Simulation summary

Pt2Co5NiGe4 in Fmm2 | MGGAC | density of states within about 0.4 eV of the Fermi level 0.380 states/eV per atom | spin polarisation near the Fermi level -31.43 % | largest spin moment on one atom 1.619 μB
Nb2C in P-3m1 | r²SCAN | density of states within about 0.4 eV of the Fermi level 0.407 states/eV per atom
TaNbPt2Pd8 in C2/m, +4.5% uniaxial strain along [100] | PBEsol | density of states within about 0.4 eV of the Fermi level 0.639 states/eV per atom | energy relative to the unstrained cell 16.57 meV/atom | uniaxial stress, positive in tension 8.202 GPa
HfZr3Mo4N4 in I4mm | r²SCAN | density of states within about 0.4 eV of the Fermi level 0.396 states/eV per atom